Simulation summary

According to r²SCAN+rVV10, K3NaS2 (space group Ibam, orthorhombic) has a valence-band separation Ev1 − Ev2 of 0.00 eV.